First-principles data

When FeSO4 (α, CrVO4 type, Cmcm) is measured, the density is 3.65 g/cm³ (powder, X-ray density). We ran GGA-PBE on α-FeSO4 (Cmcm) (no spin) and found that its lattice constant a is 5.109 Å, its b lattice parameter is 7.896 Å, its lattice constant c is 6.179 Å, its volumetric mass density is 4.047 g cm⁻³ and its avg. NN distance rNN is 1.579 Å.
In experiments on MoN (phase not stated), the density is 9180 kg/m³. When NiAs-type molybdenum mononitride is calculated with GGA-PBEsol, the lattice constant a is 2.897 Å, the lattice constant c is 5.435 Å, the volumetric mass density is 9.244 g cm⁻³ and the avg. NN distance rNN is 2.155 Å.
We ran GGA-PBEsol on VMo4Si10 (I4/mmm, tetragonal) (uniaxial strain ε = +0.8% along [001]) and found that its lattice constant a is 3.171 Å, its lattice constant c is 39.41 Å, its volumetric mass density is 5.998 g cm⁻³, its avg. NN distance rNN is 2.575 Å, its shortest V–neighbor distance in the first coordination shell is 2.566 Å and its longest V bond length in the first coordination shell is 2.579 Å.
When LaScTa2O8 (I-4, tetragonal) is calculated with GGA-PBE, the lattice constant a is 5.257 Å, the lattice constant c is 11.11 Å, the volumetric mass density is 7.290 g cm⁻³ and the avg. NN distance rNN is 1.973 Å.